Simulation summary

Formula, Space group, System, Method, Remark, Result
polar orthorhombic (Pca21) Hf0.25Zr0.75O2 with uncompensated vacancies on 3.12% of the O sites, -, "stress-free, one quasi-random Zr24Hf8O62 cell, lowest unconstrained path found for polarization reversal in 32 formula units", r²SCAN+rVV10, not checked against measurements; its saddle is one of uniform reversal; a path that begins at a vacancy wasn't tried, ferroelectric switching energy barrier 50.1 meV per formula unit
gaseous SiCl(NH2), -, name: amidochlorosilicon, ωB97M-V//ωB97X-D3(BJ), -, Si 3s character of the orbital vacated on vertical ionization 38 %; Si 3p character of the orbital vacated on vertical ionization 29 %; Cl 3p character of the orbital vacated on vertical ionization 21 %; N 2p character of the orbital vacated on vertical ionization 4 %; root-mean-square radius of the orbital emptied on vertical ionisation 1.7 Å
W(110) at a terrace loading of 0.9 F/nm², -, "etch step *WO + *F → WOF(g) (the W is an adatom, and takes F from the terrace), A = 1.13 nm² per surface cell", transition-state theory on rev-vdW-DF2//r²SCAN+rVV10, not checked against measurements; the products lie above the transition state, "log10 of the rate constant of the barrier-crossing step at 25 °C, with k in s⁻¹ -3.3; log10 of the rate constant of the barrier-crossing step at 250 °C, with k in s⁻¹ 3.7; log10 of the rate constant of the barrier-crossing step at 600 °C, with k in s⁻¹ 7.4"
reaction [In(C3H2O4)(H2O)4]⁺(aq) ⇌ [In(C3H2O4)(OH)(H2O)3](aq) + H⁺(aq), -, "ligand, in any protonation state: malonate", ωB97M-V/SMD//B3LYP-D4 with no outer waters and a literature proton hydration energy, this method missed its lab check; the method's mean absolute error on like measurements is 4.1 log units, ionisation constant pKa at 25 °C -0.1; ΔG° of reaction at 25 °C -0.8 kJ/mol
amorphous In-Ga-Zn oxide (In:Ga:Zn = 2:2:1), -, "Zn atom (bonded to 4 O at 1.89 to 2.15 Å), defect-free, quenched sample 5", HSE06 on r²SCAN geometries, "such values missed their lab check; a learned potential made the glass; the sign means little, as η is near 1", QCC C_Q for Zn-67 20.8 MHz
HfZrO4, Pc, "Y on Hf's site, polar orthorhombic phase, Hf and Zr in alternate (001) planes, charge -1, atom: Zr with 7 O at 2.04 to 2.31 Å, 3.7 Å from the defect", HSE06 ΔSCF on r²SCAN geometries, "such values missed their lab check, which had only other elements", change in zirconium 3d binding energy from its perfect-crystal value -0.26 eV
α-cristobalite SiO2(101) with 4.9 single silanols per nm², -, "etch step (*O)3SiF + SF4(g) → (*O)2SiF2 + *OSF3 (SF4 breaking the Si-O back bond), 1.63 nm² cell", HSE06-D3(BJ)//r²SCAN+rVV10, not checked against measurements, adsorption energy E_ads before reaction (negative = exothermic) -0.52 eV; energy of the product state with respect to the non-interacting reactants 0.62 eV
cobalt (Co), "P63/mmc, hexagonal", "decohesion at a (0001) layer of interstitial hydrogen atoms, 1 H per 4 primitive in-plane unit cells (planar density 4.78 × 10¹⁴ cm⁻²), electrically neutral cell, fracture plane between layers initially 1.98 Å apart", r²SCAN on rescaled PBEsol geometries, not checked against measurements, "change in unrelaxed cleavage energy per H atom with respect to the pristine crystal -0.69 eV; rigid-block cohesive strength estimated at the separation of maximum traction in PBEsol 32.4 GPa; relative change in peak traction with respect to the pure crystal, estimated at the PBEsol peak opening -6.7 %"
the reaction ZnCl2* → ZnCl* + Cl* on Ni(111), -, -, harmonic transition-state theory on RPBE//rev-vdW-DF2, -, "log₁₀ of the forward rate constant kf (s⁻¹) at 200 °C 11.3; log₁₀ of the forward rate constant kf (s⁻¹) at 300 °C 11.5; log₁₀ of the forward rate constant kf (s⁻¹) at 400 °C 11.6; log10 of the reverse rate constant in s⁻¹ at 300 °C, per site at unit coverages 5.7; log10 of the fraction of gas-phase collisions with the surface that lead to reaction at 300 °C -0.1"
adsorbate-free α-Al2O3(0001), -, "ordered monolayer of the phosphonic acid C11H23O3P (R-PO(OH)2 → RPO3H* + H*, R = undec-10-enyl, H* on a surface anion), surface density 5.11 molecules per nm², 1 in each cell", rev-vdW-DF2, "this kind of calculation missed its lab check; such changes were mostly too negative; protons moved, so the layer isn't quite the equation's product; includes a rearrangement of the surface", coating-induced vacuum level shift without band bending 0.24 eV
"Si(111) capped by a monolayer of F, one on each topmost Si", -, "etch step (*Si)3Si• + BCl3(g) → (*Si)3SiCl + BCl2(g) (the dangling bond taking Cl from BCl3), A = 1.15 nm² per surface cell", rev-vdW-DF2//r²SCAN+rVV10, r2SCAN+rVV10 missed its lab check on barriers; semilocal DFT tends to lower or remove radicals' barriers, reaction barrier with respect to the adsorbed reactant 0.98 eV; apparent activation barrier relative to the separated reactants 0.71 eV; energy barrier of the back reaction from the adsorbed products -0.01 eV; largest cumulative energy rise from any state to a later one on the reaction and desorption pathway 1.19 eV
α-gallium nitride, -, "Si_Ga-Vac_Ga complex, charge -1, spin 1/2, about C1 symmetry, nucleus: Si with 4 N at 1.69 to 1.81 Å, part of the defect, 5.15 Å from the atom with the most spin", PBEsol on HSE06 geometries, the isotropic part lacks core polarization, isotropic ²⁹Si hyperfine parameter A_iso -0.40 MHz; silicon-29 dipolar hyperfine coupling constant (A∥ − A_iso)/2 -0.12 MHz